First-principles data

crystal  case  method  remark  result
Zn2SiO4 (amorphous)  reaction Zn-O + H2 → Zn-H + H-O of one molecule with one Zn-O bond, site: one bond selected for low TS energy, length: 3.36 Å, attacked Zn neighbours: 3 O, leaving O neighbours: 1 Si + 2 Zn, angles to the bond at O: 65°, 113°, 139°  r2SCAN on r2SCAN+rVV10 geometries  the same calculation in r2SCAN+rVV10 missed its lab check on reaction energies; a learned potential made the glass; other bonds change too; the search is unsure in glasses with a metal; reducing the cations instead may be far more favourable; the attacked bond doesn't fully break; counted from a lower form of the glass  overall reaction energy from the free gas molecule and guest-free glass to the product (negative if downhill) -0.45 eV
CHCCHC* → 2 CHC* on Ir(100)  -  rev-vdW-DF2  not checked against measurements  ΔE_rxn (species adsorbed separately) -0.23 eV
the reaction CH3CH2OH* → CH2CH2OH* + H* on Ru(0001) precovered with 2.0 CH2CHCHCH2 per nm²  1.02 nm² cell  optB88-vdW//rev-vdW-DF2  not checked against measurements  ΔE_rxn (species adsorbed separately) -0.01 eV
the reaction Al(C2H5)3I* → Al(C2H5)3* + I* on Al/Cu-terminated θ-CuAl2(101)  -  RPBE//rev-vdW-DF2  this method puts whole depositions too far uphill  ΔE_rxn (species adsorbed separately) -0.20 eV